First-principles data

r2SCAN+rVV10 run on AuCs5PoO2 in P4/mmm finished: ΔEf = -1.18 eV/atom
r2SCAN meta-GGA run on Rh3S8 in P21/c finished: ΔEf = -0.50 eV/atom
r2SCAN+U run on CoBaF4 in I4/mcm finished: ΔEf = -3.18 eV/atom
r2SCAN+U run on Fe6Ba2O11 in Pnnm finished: ΔEf = -2.04 eV/atom
r2SCAN meta-GGA run on RbKB2F8 in R-3m finished: ΔEf = -3.25 eV/atom
r2SCAN meta-GGA run on In2Ni3Mg2 in R-3m finished: ΔEf = -0.18 eV/atom
r2SCAN meta-GGA run on PbAg6Cl8 in R-3 finished: ΔEf = -0.76 eV/atom
r2SCAN+rVV10 run on In2BaP2 in P2/m finished: ΔEf = -0.77 eV/atom
r2SCAN+U run on K2Ni(SO4)2·6H2O in P21/c finished: ΔEf = -1.43 eV/atom
r2SCAN meta-GGA run on SnAl2Ir2RhY3 in Amm2 finished: ΔEf = -0.93 eV/atom
r2SCAN meta-GGA run on Sn4Zn3AgSr2 in P-4m2 finished: ΔEf = -0.39 eV/atom
r2SCAN meta-GGA run on PdNi3Co in P21/m finished: ΔEf = 0.07 eV/atom
r2SCAN+rVV10 run on Ba8Sb5Cl in I-4 finished: ΔEf = -1.51 eV/atom
r2SCAN+rVV10 run on Ca2SnSb4 in P-4m2 finished: ΔEf = -0.58 eV/atom
r2SCAN+U run on GeVO4 in I41md finished: ΔEf = -2.20 eV/atom
r2SCAN meta-GGA run on Zn2AgSr2 in C2/m finished: ΔEf = -0.24 eV/atom
r2SCAN meta-GGA run on Mn3Ir in P4/mmm finished: ΔEf = -0.36 eV/atom
r2SCAN meta-GGA run on Zn3PtCa in Cmcm finished: ΔEf = -0.52 eV/atom
r2SCAN meta-GGA run on ZnPdCa3 in P21/m finished: ΔEf = -0.40 eV/atom
r2SCAN meta-GGA run on Ba7Mg in Fm-3m finished: ΔEf = 0.06 eV/atom
r2SCAN+rVV10 run on Ba5Bi2OSe in P4/mmm finished: ΔEf = -1.82 eV/atom
r2SCAN meta-GGA run on TbAu2In in Fm-3m finished: ΔEf = -0.80 eV/atom
r2SCAN meta-GGA run on FeSeS in P2/m finished: ΔEf = -0.36 eV/atom
r2SCAN+rVV10 run on SnSrO2 in Pmmn finished: ΔEf = -2.19 eV/atom